## bixbyite In2O3 (Ia-3, cubic), complex of substitutional W on the In site and substitutional Al on the In site, energetically preferred configuration in each charge state
DD-r2SCAN results
remark: not checked against measurements
relaxation volume in charge state +3 with the Fermi level at the valence band maximum: -10.0 Å^3
relaxation volume ΔV_rel of the +3 charge state, Fermi energy at the conduction band edge: 7.1 Å^3
lowest (most negative or least positive) strain derivative of the formation energy among defect orientations, (001) biaxial tension, charge state +3, Fermi level at the valence band maximum: 98 meV/%
largest (most positive) strain derivative of the formation energy among defect orientations, (001) biaxial tension, charge state +3, Fermi level at the valence band maximum: 124 meV/%
lowest slope of formation energy vs. tensile strain among defect orientations, uniaxial stress along [110], charge +3, Fermi level at the valence band maximum: 29 meV/%
max. dE_f/dε over orientations (uniaxial stress ∥ [110], tensile ε > 0, q = +3, EF = E_VBM): 47 meV/%

## amorphous indium gallium oxide with an atomic In:Ga ratio of 1:2, Ga atom (bonded to 4 O at 1.83 to 1.89 Å), quenched structure 8, no defects
HSE06 on r2SCAN geometries results
remark: such values missed their lab check; a learned potential made the glass
C_Q(⁷¹Ga): 24.0 MHz

## gaseous AsH2(hmds), name: (bis(trimethylsilyl)amino)arsine
binary-encounter-Bethe (BEB) theory on Hartree-Fock orbitals with an ωB97M-V threshold results
remark: not checked against measurements
incident electron energy at maximum ionization cross section: 70 eV

## reaction HCOOH* → HCO* + OH* on Ru(0001) precovered with 1.3 cod per nm², 1.59 nm² cell, cod: 1,5-cyclooctadiene
RPBE//rev-vdW-DF2 results
forward barrier Ea,fwd, referenced to the adsorbed reactant: 0.47 eV
reverse activation energy relative to the separately adsorbed products: 0.55 eV

## F-covered Pd(111) at a coverage of 22.9 F atoms/nm², starting from the clean surface, reaction HF(g) → F(surface) + 1/2 H2(g), surface area of 0.79 nm² per cell
RPBE//r2SCAN+rVV10 results
remark: r2SCAN+rVV10 missed its lab check; a rebuilt layer, which a real surface needn't reach; r2SCAN+rVV10's magnetism here may be an artefact
mean energy change of the reaction on going from zero to this coverage: 1.13 eV

## alpha-Al2O3 (R-3c), Cl on O's site next to Mg on Al's site, charge 0
r2SCAN results
remark: such values missed their lab check, which had only other elements
initial-state Al 2p core-level binding energy shift relative to the pristine crystal for an atom 2.3 Å from the defect center: 0.16 eV
initial-state Al 2p core-level binding energy shift relative to the pristine crystal for an atom 2.4 Å from the defect center: 0.06 eV
initial-state Al 2p core-level binding energy shift relative to the pristine crystal for an atom 3.0 Å from the defect center: 0.19 eV
initial-state Al 2p core-level binding energy shift relative to the pristine crystal for an atom 3.4 Å from the defect center: -0.13 eV
initial-state Al 2p core-level binding energy shift relative to the pristine crystal for an atom 4.4 Å from the defect center: -0.20 eV

## amorphous SiO2 with 1.4 free OH per nm², one impact of a neutral 50 eV Ar atom, incident along the normal, aimed at a point 0.1 Å from the highest Si atom, on a line that passes 1.28 Å from O at the top and 1.96 Å from H 0.1 Å above the top, slab at 0 K
r2SCAN molecular dynamics results
remark: the slab is thin for this impact; one trajectory, not a mean; a learned potential made the glass
largest depth attained by Ar along the inward normal from the uppermost host atom (negative above it): -0.09 Å

## HCOOH* dissociation to CHOH* + O* at the (111) surface of platinum
r2SCAN+rVV10//rev-vdW-DF2 results
remark: not checked against measurements
reaction energy relative to isolated adsorbed species, without coadsorbate interactions: 0.54 eV

## noncentrosymmetric orthorhombic Pca2₁ polymorph of ZrO2, (011) film, ε_biax = +1%, homogeneous ferroelectric switching, oxygen-crossing path, Pbcm intermediate structure
r2SCAN+rVV10 results
average anion displacement relative to the cations: 0.715 Å
effective charge per anion over the polarisation reversal path: -2.03 e

## F at an interstitial site in amorphous In-Ga-Zn oxide (In:Ga:Zn = 3:1:2 at. ratio)
HSE06 results
remark: a learned potential made the glass; not checked against measurements; a lower hop is often missed; one hop doesn't show how mobile it is
σ(Em,min) over sites, F single hop, q = -1: 0.46 eV

## amorphous gallium zinc oxide with an atomic Ga:Zn ratio of 1:5, Zn atom (bonded to 4 O; 3.39 Å from the defect) at an O vacancy (charge +2; the missing O was bonded to 4 Zn; nearest metals Zn at 2.1 Å, Zn at 2.4 Å, Zn at 2.5 Å, Zn at 2.5 Å and Zn at 3.0 Å)
r2SCAN results
remark: not checked against measurements; a learned potential made the glass; without the cell's charged background, about 0.2 eV higher per unit of positive charge; with the core hole its sign may differ
initial-state Zn 1s binding energy relative to the average for zinc in the defect-free film: 0.10 eV
initial-state contribution to the Zn 1s binding energy shift, referenced to the same atom with no defect present: 0.04 eV

## gas-phase dissociative ionization e⁻ + P(NEt2)2(OH) → P(NEt2)2⁺ + OH + 2 e⁻
B2GP-PLYP-D3(BJ)//ωB97X-D3(BJ) results
remark: not checked against measurements
thermodynamic energy threshold E_thr at 0 K: 9.22 eV

## β-Si3N4 (P63/m), Si on N's site next to interstitial H, on the N site with 3 Si neighbours at a mean 1.74 Å, net spin 0 μB at charge +2 and 1 μB at charge +1, in a metastable form at charge +2
HISS results
remark: one charge is never the lowest (negative U); the pair isn't bound at some charges
generalized coordinate change ΔQ, charge states +2/+1: 2.98 amu^½ Å
maximum ionic displacement between the +2 and +1 charge states: 0.37 Å

## single tungsten adatom on Mo(110) whose surface layer is a quarter Mn
PBEsol results
remark: the added element's arrangement is assumed
minimum adatom–Mn distance in the ground-state adsorption geometry: 2.21 Å
perpendicular height over the clean surface's highest atom, in the most favorable site: 1.51 Å
Bader charge q in the most favorable site: -0.13 e
magnitude of the Hirshfeld atomic spin population N↑ − N↓ of the adatom at the minimum-energy site: 0.01 μ_B

## amorphous In-Zn oxide (In:Zn = 2:1), Zn atom (bonded to 4 O; 2.73 Å from the defect) at interstitial H (charge -1; as a hydroxyl; nearest metals In at 2.4 Å, In at 2.6 Å, Zn at 2.7 Å, Zn at 2.7 Å and In at 2.8 Å)
r2SCAN results
remark: such values missed their lab check; a learned potential made the glass; it may ionize in a larger cell; metals trap two of the electrons, and in HSE06 such forms are almost never as stable as charge +1
⁶⁷Zn quadrupolar coupling constant C_Q: 20.4 MHz
quadrupolar asymmetry parameter ηQ: 0.32

## thermal (plasma-free) ALD of Co on Co(0001), Co(CH2CHCH2)(CO)3 + O2 chemistry, doses: 10 Pa for 2 s then 100 Pa for 10 s, with 5 s purges
a mean-field microkinetic model on RPBE//rev-vdW-DF2 (worse than guessing on published processes) results
remark: this model missed its lab check; the growth of metal is probably false, as such processes give oxides; the model has no sink for the precursor's carbon, so any that stays limits growth; saturation is unsure, as dense layers rebuild the surface; self-limited growth
net Co atom uptake per ALD cycle at 200 °C: 1.4 atoms/nm²
net Co atom uptake per ALD cycle at 300 °C: 1.9 atoms/nm²
net Co atom uptake per ALD cycle at 400 °C: 2.0 atoms/nm²

## 4H-CSi (P63mc, hexagonal), complex of substitutional vanadium on the Si site and substitutional F on the C site, 4H polytype, charge state +3, point group Cs
r2SCAN results
shortest F–Si bond length at the defect: 1.830 Å
net μ_spin: 1 μ_B

## 2H-MoTe2 (P63/mmc) with P on 1.56% of the Te sites (4.1×10²⁰ cm⁻³), bulk layered crystal, periodic array of neutral dopants, at the undoped r2SCAN+rVV10 lattice, site symmetry 3m
r2SCAN+rVV10 results
remark: not checked against measurements
mean NN distance dNN of P: 2.395 Å
distance of P from the ideal lattice position: 0.45 Å
magnetic moment per dopant atom: 0.98 μ_B
mean nearest-neighbour distance at the substitution site in the pristine host: 2.722 Å

## InP (F-43m, cubic), decohesion between adjacent (100) planes, cleaved between atomic layers 1.48 Å apart, one surface P-terminated and the other In-terminated
r2SCAN+rVV10 on r2SCAN geometries results
remark: not checked against measurements; the clean faces are a reconstruction, which may need heat to form; may depend on the slab's thickness
work of cleavage into two relaxed (1×1) surfaces: 3.24 J m-2

## R-type WSi2N4 bilayer with AbBcBbA BcCaCcB stacking, out-of-plane pressure of 4 GPa, stacking labeled bottom to top, anions in uppercase
optB86b-vdW results
remark: not checked against measurements
d_int (distance between the layers' facing atomic planes): 2.719 Å
electrostatic potential difference (vacuum above minus vacuum below): 264.9 mV
interlayer shear frequency ωS in the rigid-layer model: 22.0 cm-1
ω_LBM (rigid layers): 42.5 cm-1
interlayer electrostatic potential difference (top minus bottom, averaged over each layer's atoms): 258.3 mV

## bare Ni(111), ordered monolayer of the phosphonic acid C7H9O3P (R-PO(OH)2 → RPO3H* + ½ H2, R = benzyl), 3.85 molecules per nm², 2 per cell
BEEF-vdW on rev-vdW-DF2 geometries results
remark: not checked against measurements
reaction energy per molecule relative to the uncoated surface and gas-phase molecules (negative = favorable): -1.13 eV
Φ_bare: 5.28 eV

## Ga on Ni's site in amorphous Ni55W45, mean over sites
RPBE on r2SCAN geometries results
remark: not checked against measurements; a learned potential made the glass; only 2 sites gave a value; sites were chosen for an easy hop of the host's atom
impurity–vacancy binding energy with a neighboring V_Ni (positive values mean attraction): 0.03 eV

## tungsten substituting for zinc together with added hydrogen near the amorphous Al2O3/amorphous InGaZn4O7 interface, at a depth of 6.9 Å in amorphous InGaZn4O7 from interface 1
HSE06 results
remark: one site in one model
net spin polarization N↑ − N↓ in charge state +5: 0.00 μ_B

## rutile GeO2 (P42/mnm) with Sn on 6.25% of the Ge sites (2.2×10²¹ cm⁻³), periodic array of neutral dopants, at the undoped r2SCAN lattice, no spin-orbit coupling
LAK on r2SCAN geometries results
remark: the same calculation in HSE06 missed its lab check
calculated Eg(doped) − Eg(undoped), taken between host-like band edges: 0.155 eV